DFT results

alpha-WB [I41/amd] by PBEsol + Boltzmann transport (remark: the same calculation in r2SCAN missed its lab check) => phonon-limited resistivity at 295 K (along a) 13.7 μΩ cm, phonon-limited resistivity at 295 K (along c) 18.7 μΩ cm, phonon-limited resistivity at 295 K (averaged over directions) 15.1 μΩ cm
cubic Laves phase Al2La [Fd-3m] by RPBE + Boltzmann transport (remark: the same calculation in r2SCAN missed its lab check) => phonon-limited resistivity at 295 K 56.5 μΩ cm, phonon-limited resistivity at 373 K 71.4 μΩ cm
D1a Ni4W by RPBE + Boltzmann transport (remark: the same calculation in r2SCAN missed its lab check) => phonon-limited resistivity at 295 K (along a) 35.7 μΩ cm, phonon-limited resistivity at 295 K (along c) 21.2 μΩ cm, phonon-limited resistivity at 295 K (averaged over directions) 29.1 μΩ cm
YCoSi2 [Cmcm] by r2SCAN + Boltzmann transport (remark: this method missed its lab check) => phonon-limited resistivity at 295 K (along a) 20.5 μΩ cm, phonon-limited resistivity at 295 K (along b) 72.1 μΩ cm, phonon-limited resistivity at 295 K (along c) 15.5 μΩ cm, phonon-limited resistivity at 295 K (averaged over directions) 23.6 μΩ cm
orthorhombic Ag2Ca [Imma] by r2SCAN + Boltzmann transport (remark: this method missed its lab check) => phonon-limited resistivity at 295 K (along a) 5.65 μΩ cm, phonon-limited resistivity at 295 K (along b) 10.4 μΩ cm, phonon-limited resistivity at 295 K (along c) 7.89 μΩ cm, phonon-limited resistivity at 295 K (averaged over directions) 7.51 μΩ cm